Calculated properties

DFT (PBE) predicts that a (0001)-oriented surface of Sc1 W6 Zr2 in P-3m1 (another cut) has a surface energy of 2.5 J/m². r2SCAN meta-GGA predicts that the (001) surface of Zr2Ni in Cmcm (no spin) has a surface energy of 1.8 J/m².